formula & system & functional & remark & result \\
\hline
acid hydrolysis of the In–N bond in the InN cluster model In(OH)$_{2}$(H$_{2}$O)-NH$_{2}$ by aqueous H$_{3}$O⁺ & extra explicit H2O: 3, etchant: 1 mol/L, reaction type: hydrolysis & LC-ωPBE-D3(BJ)/SMD//B3LYP-D4 & this method missed its lab check; includes the metal's uptake of water; the metal may hold too few waters & free energy of the pre-reaction complex with respect to the isolated reactants at 25 °C -35.5 kJ/mol; Gibbs energy of the activated complex for indium–nitrogen bond rupture minus that of the isolated reactants at 25 °C 18.9 kJ/mol; free energy of the product complex with respect to the isolated reactants at 25 °C -19.0 kJ/mol \\
aqueous Ti-O scission with H$_{2}$PO$_{4}$⁻ as the etching species (Ti(OH)$_{3}$-OTi(OH)$_{3}$ cluster for TiO$_{2}$) & 3 additional explicit H₂O, etchant at 1 mol L⁻¹, path starting with binding of the new group at the metal center & ωB97M-V/C-PCM//B3LYP-D4 & this method missed its lab check; includes the metal's uptake of water; the metal may hold too few waters; forms with a further bridge, which can be much lower, were left out & free energy of the pre-reaction complex with respect to the isolated reactants at 25 °C -16.4 kJ/mol; Gibbs free energy change at 25 °C from the separated reactants to transition state 1 (Ti-O bond-forming step) -16.6 kJ/mol; G(first intermediate) − G(separated reactants) at 25 °C (intermediate with the bond intact and a new non-water group on the metal) -30.4 kJ/mol; G(TS2) − ΣG(isolated reactants) for the Ti–O bond-forming step at 25 °C -24.7 kJ/mol; Gibbs free energy change at 25 °C from the separated reactants to the second intermediate, with the bond intact and a new non-water ligand on the metal center -57.3 kJ/mol; Gibbs free energy of TS3 (2 H transfers) relative to the separated reactants at 25 °C 16.6 kJ/mol \\